Calculated properties

Formula, Symmetry, Theory, Remark, Result
Na2MgMn2O6, R-3, hybrid DFT (HSE06), -, calculated direct gap Eg^dir 4.04 eV
CaErAgTe3, P21/m, hybrid DFT (HSE06), 4f levels left out, calculated direct gap Eg^dir 1.28 eV; calculated energy gap including spin-orbit interaction 1.01 eV; calculated direct band gap with SOC 1.17 eV